Ag3Cu in P63/mmc; PBEsol; V/N: 15.4 A^3/atom